Simulation summary

## Ca2In3Al (P3m1)
r²SCAN results
hyperbolic bandwidth: 0.00 eV
chroma √(a*² + b*²): 3
CIELAB L*: 86
CIELAB a*: 0.00
CIE b*: 3
lowest principal plasma energy: 1.56 eV

## Al3B4HfMg4 (No. 187)
r²SCAN results
hyperbolic bandwidth: 0.00 eV
chroma √(a*² + b*²): 5
CIELAB L*: 93
CIELAB a*: -2
CIE b*: 4
lowest principal plasma energy: 3.76 eV

## CuGaSr (No. 194)
r²SCAN results
hyperbolic bandwidth: 0.00 eV
chroma √(a*² + b*²): 5
CIELAB L*: 85
CIELAB a*: -1
CIE b*: 5
lowest principal plasma energy: 4.58 eV

## BaGePd (No. 198)
r²SCAN results
hyperbolic bandwidth: 0.00 eV
chroma √(a*² + b*²): 4
CIELAB L*: 76
CIELAB a*: -4
CIE b*: 2
lowest principal plasma energy: 2.13 eV

## hexagonal lutetium disilicide
r²SCAN results
hyperbolic bandwidth: 0.00 eV
chroma √(a*² + b*²): 3
CIELAB L*: 87
CIELAB a*: 0.00
CIE b*: 3
lowest principal plasma energy: 5.81 eV

## CRu3Zr (No. 221)
r²SCAN results
hyperbolic bandwidth: 0.00 eV
chroma √(a*² + b*²): 7
CIELAB L*: 76
CIELAB a*: 1
CIE b*: -6
lowest principal plasma energy: 4.19 eV

## Ca4In3Si (No. 229)
r²SCAN results
hyperbolic bandwidth: 0.00 eV
chroma √(a*² + b*²): 10
CIELAB L*: 82
CIELAB a*: 5
CIE b*: 8
lowest principal plasma energy: 5.71 eV

## IrMoP (No. 62)
r²SCAN results
hyperbolic bandwidth: 0.00 eV
chroma √(a*² + b*²): 5
CIELAB L*: 79
CIELAB a*: -2
CIE b*: 4
solar absorptivity of a planar surface: 44 %